Simulation summary

Calculations on K-phase YSiO2N [C2/c] with r2SCAN meta-GGA yield an average Bader volume per Y atom of 12.9 Å3, an average Bader volume per Si atom of 2.9 Å3, an average Bader volume per O atom of 16.2 Å3 and an average Bader volume per N atom of 16.6 Å3.
With r2SCAN meta-GGA, we obtain for Pd<sub>8</sub>Ga<sub>2</sub>Ge [#71] a resistivity–mean free path product along the worst axis of 16.6 ×10⁻¹⁶ Ω m².
With HSE06 hybrid DFT, we obtain for Ag2SnGeS4 [Pmn21] a calculated E<sub>g</sub> (direct) of 2.43 eV, a calculated energy gap including spin-orbit interaction of 2.17 eV and a calculated E<sub>g</sub>^dir (with SOC) of 2.36 eV.
Calculations on MgIr<sub>2</sub>Al [#225] with r2SCAN meta-GGA yield a plasma energy of 7.46 eV, a r.m.s. Fermi speed of 11.4 ×10⁵ m/s and a ρ·λ of 10.2 ×10⁻¹⁶ Ω m².
With r2SCAN+rVV10, we obtain for La<sub>5</sub>RuBi<sub>2</sub> [#62] a density of states at the Fermi level with spin-orbit coupling of 0.88 per eV per atom.
Calculations on V<sub>2</sub>MoPd<sub>9</sub> [#123] with r2SCAN meta-GGA yield a volume of 14.8 Å^3/atom.
With r2SCAN+rVV10, we obtain for SrCaSe<sub>2</sub> [#129] an effective mass of conduction electrons within the a–b plane of 0.38 m_0 and an electron effective mass along c of 0.44 m_0.
With r2SCAN meta-GGA, we obtain for NbNiB [Cmcm] a shear modulus of 149 GPa, a Young's modulus of elasticity of 374 GPa, a Poisson's ratio (μ) of 0.25, a crystallographic density D<sub>x</sub> of 8.11 g/cc, a bulk modulus B of 255 GPa and a universal anisotropy index A^U of 0.36.